{"compound": "gas-phase reaction InF3(NMe3) → InF3 + NMe3", "method": "r2SCAN-D4//PBE0-D3(BJ)", "remark": "this method missed its lab check", "bond strength as the dissociation enthalpy at T = 298 K [kJ mol⁻¹]": 162.3}
{"compound": "gas-phase reaction Ti(OMe)4(NCMe) → Ti(OMe)4 + MeCN", "system": "NCMe: acetonitrile", "method": "r2SCAN-D4//PBE0-D3(BJ)", "remark": "not checked against measurements; a ligand is only loosely held", "bond strength as the dissociation enthalpy at T = 298 K [kJ mol⁻¹]": 21.7}
{"compound": "the gas-phase reaction COF2 → COF + F", "method": "PBE0-D3(BJ)", "bond strength as the dissociation enthalpy at T = 298 K [kJ mol⁻¹]": 503.3, "ΔS(298 K, 1 bar) for the reaction [J/(mol K)]": 149}
{"compound": "gas-phase reaction Te(NEt2)2 → Te(NEt2) + NEt2", "method": "PBE0-D3(BJ)", "remark": "not checked against measurements", "bond strength as the dissociation enthalpy at T = 298 K [kJ mol⁻¹]": 156.3, "ΔS(298 K, 1 bar) for the reaction [J/(mol K)]": 202}
{"compound": "the gas-phase reaction Zr(MeCp)2Me(OMe) → Zr(MeCp)Me(OMe) + MeCp", "method": "PBE0-D3(BJ)", "remark": "not checked against measurements", "bond strength as the dissociation enthalpy at T = 298 K [kJ mol⁻¹]": 371.9, "ΔS(298 K, 1 bar) for the reaction [J/(mol K)]": 241}
{"compound": "gas-phase reaction GeEt → Ge + Et", "method": "PBE0-D3(BJ)", "bond strength as the dissociation enthalpy at T = 298 K [kJ mol⁻¹]": 225.3, "ΔS(298 K, 1 bar) for the reaction [J/(mol K)]": 118}
{"compound": "the gas-phase reaction Mn(SiH3)(CO)5 → Mn(SiH3)(CO)4 + CO", "method": "PBE0-D3(BJ)", "remark": "this method missed its lab check", "bond strength as the dissociation enthalpy at T = 298 K [kJ mol⁻¹]": 191.0, "ΔS(298 K, 1 bar) for the reaction [J/(mol K)]": 152}
{"compound": "gas-phase reaction Mo(PF3)3 → Mo(PF3)2 + PF3", "method": "ωB97M(2)//PBE0-D3(BJ)", "remark": "this method missed its lab check; a ground state's spin is unsure", "bond strength as the dissociation enthalpy at T = 298 K [kJ mol⁻¹]": 270.0}
{"compound": "gas-phase reaction Ca(OMe)2 → Ca(OMe) + OMe", "method": "CCSD(T)//PBE0-D3(BJ)", "remark": "not checked against measurements", "bond strength as the dissociation enthalpy at T = 298 K [kJ mol⁻¹]": 403.6}
{"compound": "the gas-phase reaction SiH2(OH2) → SiH2 + H2O", "method": "r2SCAN-D4//PBE0-D3(BJ)", "remark": "not checked against measurements", "bond strength as the dissociation enthalpy at T = 298 K [kJ mol⁻¹]": 69.7}
{"compound": "gas-phase reaction P(SiMe3)Cl2 → PCl2 + SiMe3", "method": "PBE0-D3(BJ)", "bond strength as the dissociation enthalpy at T = 298 K [kJ mol⁻¹]": 272.5, "ΔS(298 K, 1 bar) for the reaction [J/(mol K)]": 177}
{"compound": "the gas-phase reaction Fe(C6H6)(dmbd) → Fe(dmbd) + C6H6", "system": "dmbd: 2,3-dimethylbutadiene", "method": "CCSD(T)//PBE0-D3(BJ)", "remark": "not checked against measurements; a large T1 diagnostic; the program warned about an electronic state", "bond strength as the dissociation enthalpy at T = 298 K [kJ mol⁻¹]": 295.6}
{"compound": "gas-phase reaction SeCl(NHtBu) → SeCl + NHtBu", "method": "PBE0-D3(BJ)", "remark": "not checked against measurements", "bond strength as the dissociation enthalpy at T = 298 K [kJ mol⁻¹]": 247.7, "ΔS(298 K, 1 bar) for the reaction [J/(mol K)]": 168}
{"compound": "the gas-phase reaction MoO2Cl2(NHMe2) → MoO2Cl2 + HNMe2", "method": "CCSD(T)//PBE0-D3(BJ)", "bond strength as the dissociation enthalpy at T = 298 K [kJ mol⁻¹]": 99.4}
{"compound": "gas-phase reaction BiH2(OSiMe3) → BiH2 + OSiMe3", "method": "CCSD(T)//PBE0-D3(BJ)", "remark": "not checked against measurements", "bond strength as the dissociation enthalpy at T = 298 K [kJ mol⁻¹]": 302.0}
{"compound": "the gas-phase reaction Ti(NMe2)3(StBu) → Ti(NMe2)3 + StBu", "method": "CCSD(T)//PBE0-D3(BJ)", "remark": "not checked against measurements", "bond strength as the dissociation enthalpy at T = 298 K [kJ mol⁻¹]": 350.6}